Simulation summary

With r2SCAN, we obtain for the (11-20) surface of BaZn2Sb2 (space group P-3m1) (6.8 Å film) an average distance from each atom to its closest neighbor of 2.809 Å, a slab thickness d between the centres of the outermost atoms of 4.859 Å and a minimum distance between any two atoms of 2.630 Å.
Calculations on the Cu1 Mg1 P1 (110) surface (space group No. 216) (4.1 Å thick) with HSE06 yield an average distance from each atom to its closest neighbor of 2.433 Å, a slab thickness d between the centres of the outermost atoms of 2.054 Å and a minimum distance between any two atoms of 2.393 Å.
With HSE06, we obtain for the (010) surface of Cs2Cd2OSe2 (space group C2/m) (10.8 Å film) an average distance from each atom to its closest neighbor of 2.506 Å, a slab thickness d between the centres of the outermost atoms of 9.160 Å and a minimum distance between any two atoms of 2.036 Å.
With r2SCAN, we obtain for the Pt1 Zn3 (100) surface (space group No. 139) (7.5 Å thick) an average distance from each atom to its closest neighbor of 2.596 Å, a slab thickness d between the centres of the outermost atoms of 5.723 Å and a minimum distance between any two atoms of 2.566 Å.
With r2SCAN, we obtain for the Ag5 Au4 (110) surface (space group No. 139) (12.2 Å thick) an average distance from each atom to its closest neighbor of 2.880 Å, a slab thickness d between the centres of the outermost atoms of 10.34 Å and a minimum distance between any two atoms of 2.864 Å.
With r2SCAN, we obtain for the Mn1 Ru3 V2 (101) surface (space group No. 123) (11.3 Å thick) (remark: not the ground state) an average distance from each atom to its closest neighbor of 2.508 Å, a slab thickness d between the centres of the outermost atoms of 10.31 Å and a minimum distance between any two atoms of 2.302 Å.
With HSE06, we obtain for the (010) surface of Ag2HgSiSe3Te (space group Cm) (8.3 Å film) an average distance from each atom to its closest neighbor of 2.426 Å, a slab thickness d between the centres of the outermost atoms of 8.224 Å and a minimum distance between any two atoms of 2.206 Å.
Calculations on the Co1 Rh4 (110) surface (space group No. 87) (8.3 Å thick) with r2SCAN yield an average distance from each atom to its closest neighbor of 2.564 Å, a slab thickness d between the centres of the outermost atoms of 7.313 Å and a minimum distance between any two atoms of 2.537 Å.
With r2SCAN, we obtain for the N4 V1 W3 (100) surface (space group No. 44) (5.7 Å thick) an average distance from each atom to its closest neighbor of 2.046 Å, a slab thickness d between the centres of the outermost atoms of 4.102 Å and a minimum distance between any two atoms of 2.007 Å.
With PBEsol, we obtain for the Co1 Ir2 Pt1 (110) surface (space group No. 99) (7.6 Å thick) an average distance from each atom to its closest neighbor of 2.534 Å, a slab thickness d between the centres of the outermost atoms of 5.683 Å and a minimum distance between any two atoms of 2.478 Å.
With r2SCAN, we obtain for the Al2 Cu1 Ni1 (110) surface (space group No. 225) (4.1 Å thick) an average distance from each atom to its closest neighbor of 2.476 Å, a slab thickness d between the centres of the outermost atoms of 2.124 Å and a minimum distance between any two atoms of 2.461 Å.
With r2SCAN, we obtain for the (001) surface of La2Ni3Si2 (space group C2/m) (5.9 Å film) an average distance from each atom to its closest neighbor of 2.491 Å, a slab thickness d between the centres of the outermost atoms of 4.640 Å and a minimum distance between any two atoms of 2.251 Å.
With r2SCAN, we obtain for the Ga2 In3 Sn2 (100) surface (space group No. 12) (10.2 Å thick) an average distance from each atom to its closest neighbor of 2.954 Å, a slab thickness d between the centres of the outermost atoms of 9.103 Å and a minimum distance between any two atoms of 2.718 Å.
Calculations on the Hg1 Se6 Sn5 (010) surface (space group No. 12) (6.3 Å thick) with PBEsol yield an average distance from each atom to its closest neighbor of 2.847 Å, a slab thickness d between the centres of the outermost atoms of 4.007 Å and a minimum distance between any two atoms of 2.793 Å.
With PBEsol, we obtain for the Fe1 P1 Ti1 (10-10) surface (space group No. 189) (5.1 Å thick) an average distance from each atom to its closest neighbor of 2.341 Å, a slab thickness d between the centres of the outermost atoms of 4.088 Å and a minimum distance between any two atoms of 2.296 Å.
With PBEsol, we obtain for the Co1 Ge1 Ru1 Ti1 (110) surface (space group No. 216) (6.3 Å thick) an average distance from each atom to its closest neighbor of 2.466 Å, a slab thickness d between the centres of the outermost atoms of 4.391 Å and a minimum distance between any two atoms of 2.378 Å.
Calculations on the F4 Mg1 Mn1 (001) surface (space group No. 15) (5.5 Å thick) with HSE06 yield an average distance from each atom to its closest neighbor of 1.987 Å, a slab thickness d between the centres of the outermost atoms of 4.854 Å and a minimum distance between any two atoms of 1.910 Å.
Calculations on the perovskite BiInO3 (010) surface (space group No. 33) (11.3 Å thick) with HSE06 yield an average distance from each atom to its closest neighbor of 2.108 Å, a slab thickness d between the centres of the outermost atoms of 10.19 Å and a minimum distance between any two atoms of 2.018 Å.
Calculations on the Cu1 Sc3 Si2 Zn3 (10-10) surface (space group No. 189) (5.5 Å thick) with r2SCAN yield an average distance from each atom to its closest neighbor of 2.575 Å, a slab thickness d between the centres of the outermost atoms of 4.474 Å and a minimum distance between any two atoms of 2.516 Å.
With PBEsol, we obtain for a (110) film of Fe2 Pd1 Ti3 (film thickness ~8 Å, plane indexed on the ordered lattice, Mn replacing the outermost Fe atoms) an average distance from each atom to its closest neighbor of 2.486 Å, a thickness between the outermost atoms of 6.242 Å and a dNN between a substituted site and the rest of the film of 2.361 Å.
With HSE06, we obtain for the Be2 Mg1 Te3 (010) surface (space group No. 9) (6.3 Å thick) an average distance from each atom to its closest neighbor of 2.434 Å, a slab thickness d between the centres of the outermost atoms of 4.308 Å and a minimum distance between any two atoms of 2.347 Å.
Calculations on the C2 In2 Ta1 Ti3 (11-20) surface (space group No. 156) (4.7 Å thick) with r2SCAN yield an average distance from each atom to its closest neighbor of 2.258 Å, a slab thickness d between the centres of the outermost atoms of 3.238 Å and a minimum distance between any two atoms of 1.995 Å.
With r2SCAN, we obtain for the Bi2 Hf3 P2 Zr1 (11-20) surface (space group No. 156) (9.5 Å thick) an average distance from each atom to its closest neighbor of 2.605 Å, a slab thickness d between the centres of the outermost atoms of 8.544 Å and a minimum distance between any two atoms of 2.456 Å.
With r2SCAN, we obtain for the Ba1 P1 Ru1 (101) surface (space group No. 129) (3.7 Å thick) an average distance from each atom to its closest neighbor of 2.554 Å, a slab thickness d between the centres of the outermost atoms of 2.883 Å and a minimum distance between any two atoms of 2.260 Å.
Calculations on the (11-20) surface of MoPd3 (space group R-3m) (6.9 Å film) with r2SCAN yield an average distance from each atom to its closest neighbor of 2.626 Å, a slab thickness d between the centres of the outermost atoms of 5.421 Å and a minimum distance between any two atoms of 2.504 Å.
With r2SCAN, we obtain for the (001) surface of MgAu6Zn5 (space group Immm) (19.7 Å film) an average distance from each atom to its closest neighbor of 2.711 Å, a slab thickness d between the centres of the outermost atoms of 17.81 Å and a minimum distance between any two atoms of 2.680 Å.
Calculations on the (111) surface of L12 Ni3Sn (space group Pm-3m) (8.5 Å film) with r2SCAN yield an average distance from each atom to its closest neighbor of 2.529 Å, a slab thickness d between the centres of the outermost atoms of 6.821 Å and a minimum distance between any two atoms of 2.504 Å.
Calculations on the Au4 Ga1 Sb2 Sn1 (100) surface (space group No. 139) (8.4 Å thick) with r2SCAN yield an average distance from each atom to its closest neighbor of 2.726 Å, a slab thickness d between the centres of the outermost atoms of 5.806 Å and a minimum distance between any two atoms of 2.639 Å.
Calculations on the As1 Sc3 Te2 (010) surface (space group No. 15) (6.0 Å thick) with r2SCAN yield an average distance from each atom to its closest neighbor of 2.767 Å, a slab thickness d between the centres of the outermost atoms of 4.478 Å and a minimum distance between any two atoms of 2.665 Å.
With r2SCAN, we obtain for the (10-10) surface of ZrRhGa (space group P-62m) (12.5 Å film) an average distance from each atom to its closest neighbor of 2.628 Å, a slab thickness d between the centres of the outermost atoms of 10.69 Å and a minimum distance between any two atoms of 2.570 Å.
Calculations on the Ge2 Ru1 Sc6 (10-10) surface (space group No. 189) (12.5 Å thick) with r2SCAN yield an average distance from each atom to its closest neighbor of 2.752 Å, a slab thickness d between the centres of the outermost atoms of 10.96 Å and a minimum distance between any two atoms of 2.669 Å.
Calculations on the Sb6 Y5 Zr1 (010) surface (space group No. 12) (19.3 Å thick) with r2SCAN yield an average distance from each atom to its closest neighbor of 3.009 Å, a slab thickness d between the centres of the outermost atoms of 17.56 Å and a minimum distance between any two atoms of 2.939 Å.